{"formula": "Mg-doped InP (1×10¹³ cm⁻³) under +0.6% strain", "xc": "VASP (r2SCAN)", "remark": "the next with an even envelope", "level spacing ΔE (ground to next level) [meV]": 23.6}
{"formula": "IrNdSi3H", "sg": "Cm, no. 8", "xc": "r²SCAN", "atomic volume [A^3/atom]": 15.5}
{"formula": "PdI2O6", "sg": "P-1, no. 2", "xc": "r²SCAN", "net magnetic moment μ [Bohr magnetons per atom]": 0.00}
{"formula": "K2LiAlF6:Cr³⁺ at 8 GPa", "xc": "embedded-cluster CASCI(3,5) on r2SCAN orbitals", "²E_g energy level [eV]": 1.947, "energy difference between the ⁴T_2 absorption and emission maxima [eV]": 0.325, "luminescence energy [eV]": 1.669}
{"formula": "Ir2Si(210) surface", "sg": "Fm-3m, no. 225", "xc": "GGA-PBE", "γ_surf [J/m2]": 2.05}
{"formula": "PtLaP(10-14) surface", "sg": "P6_3/mmc, no. 194", "xc": "r²SCAN", "γ_surf [J/m2]": 1.02}
{"formula": "Sn4IrRb", "sg": "I4/mcm, no. 140", "xc": "GGA-PBE", "net magnetic moment μ [Bohr magnetons per atom]": 0.00}
{"formula": "Be3Cu2Ni2Ge", "sg": "P4/mmm, no. 123", "xc": "r²SCAN", "formation enthalpy [eV per atom]": -0.15}
{"formula": "AgReO4", "sg": "I41/a", "xc": "derived from our DFT code (HSE06), and from the study of self-trapping (r2SCAN, with the carrier's self-interaction removed)", "calculated band-gap energy reduced by the depth of the small hole polaron level [eV]": 2.81}
{"formula": "CaTiB2O6", "sg": "R-3, no. 148", "xc": "r²SCAN", "calculated electronic band gap [eV]": 3.56}
{"formula": "ThAuSi", "sg": "P-6m2", "case": "(20-21) surface", "xc": "GGA-PBE", "γ_surf [J/m2]": 1.38}
{"formula": "In2O3: In2O3 with 1 N, 2 O and 1 H added, structure 791ad3", "xc": "Our DFT code (PBEsol)", "total energy change from the initial state [eV]": -0.38}
{"formula": "GdRh2B2C", "sg": "I4/mmm", "case": "interstitial H", "xc": "r²SCAN", "binding energy of a single interstitial H atom [eV]": -0.44, "relaxation volume of one H interstitial [Å^3]": 2.3, "change in total magnetization of the cell upon insertion of one H atom [Bohr magnetons]": -13.97}
{"formula": "NiMgPu", "sg": "Cmcm, no. 63", "xc": "r²SCAN", "crystal density [g/cm^3]": 8.59, "formation energy ΔE_cp relative to the most competing phases [meV per atom]": 45, "atomization energy per atom [eV per atom]": 3.34, "DOS at E_F [per eV per atom]": 1.24}
{"formula": "L21 InCu2Tb", "xc": "r²SCAN", "crystal density [g/cm^3]": 9.27, "formation energy ΔE_cp relative to the most competing phases [meV per atom]": 28, "DOS at E_F [per eV per atom]": 0.32}
{"formula": "ZrNF", "sg": "P2_1/c, no. 14", "xc": "r²SCAN", "net magnetic moment μ [Bohr magnetons per atom]": 0.00}
{"formula": "TlF", "sg": "Pbcm, no. 57", "xc": "DD-r2SCANH with spin-orbit coupling", "E_g^dir − E_g (DD-r2SCANH) [eV]": 0.30}
{"formula": "LiBa2CaBiI4", "sg": "Cmc21", "case": "interstitial H", "xc": "the study of a defect (r2SCAN, against HSE06's band edges)", "defect formation enthalpy at mid-gap E_F under the growth conditions most favourable to the defect [eV]": 1.34}
{"formula": "YRb3As2", "sg": "Ibam, no. 72", "xc": "r2SCAN+rVV10", "crystal density [g/cm^3]": 3.51, "formation energy ΔE_cp relative to the most competing phases [meV per atom]": 25, "atomization energy per atom [eV per atom]": 3.02}
{"formula": "YRu3B2", "sg": "P6/mmm", "case": "(10-10) surface", "xc": "r²SCAN", "γ_surf [J/m2]": 2.35}
{"formula": "CaDySi", "sg": "Pnma", "case": "(001) surface", "xc": "r²SCAN", "work function [eV]": 2.96}
{"formula": "Ce4B2C3N", "sg": "Amm2", "xc": "r2SCAN+rVV10", "net magnetic moment μ [Bohr magnetons per atom]": 0.00}
{"formula": "WLi2N2", "sg": "P6_3/mmc, no. 194", "xc": "r²SCAN", "formation enthalpy [eV per atom]": -0.81}
{"formula": "Mg-MOF-74 with Ni substituted at 1 of the six metal sites and Cl on the linker rings", "xc": "Our DFT code (PBE-D4)", "host–guest binding energy for PH3 [kJ/mol]": 107, "host–guest binding energy for CO2 [kJ/mol]": 50.9, "ρ_calc [g/cm^3]": 1.21, "diameter of the largest free sphere (D_f) [angstrom]": 8.0}
{"formula": "SiC: 4H-SiC with 1 C and 1 N added, and 2 Si removed, structure bcf83d", "xc": "Our DFT code (PBEsol)", "total energy change from the initial state [eV]": -0.63}
{"formula": "Pd(111)-supported Au3Pt overlayer (strain +1%)", "xc": "VASP (RPBE)", "d-band centre (ε_d) [eV]": -2.90, "minimum exchange energy with the second layer [eV]": -0.08, "OH scaling-relation residual [eV]": -0.15, "overpotential η of oxygen reduction [V]": 0.613}
{"formula": "Pt19Hf5", "sg": "P-62m, no. 189", "xc": "r²SCAN", "atomic volume [A^3/atom]": 16.0}
{"formula": "CuZr2Sb3", "sg": "P-4m2, no. 115", "xc": "r²SCAN", "formation enthalpy [eV per atom]": -0.53}
{"formula": "MgLa2Ge2(100) surface", "sg": "P4/mbm, no. 127", "xc": "PET-MAD", "NH3 dissociation TS energy from a machine-learning potential on structures it optimized [eV]": -0.58, "machine learning force field (MLFF) energy of nondissociative NH3 adsorption at MLFF-relaxed geometries [eV]": -1.16, "MLIP energy of adjacent coadsorbed NH3 fragments (MLIP-relaxed structures) [eV]": -2.01}
{"formula": "LaCBr", "sg": "C2/m, no. 12", "xc": "r2SCAN+rVV10", "crystal density [g/cm^3]": 5.08, "formation energy ΔE_cp relative to the most competing phases [meV per atom]": 25, "atomization energy per atom [eV per atom]": 5.79, "DOS at E_F [per eV per atom]": 0.37}
{"formula": "brannerite-type V2ZnO6(100) surface", "xc": "r2SCAN+rVV10", "γ_surf [J/m2]": 0.91}
{"formula": "B19 PtV(001) surface", "sg": "Pmma, no. 51", "xc": "r2SCAN+rVV10", "γ_surf [J/m2]": 2.51}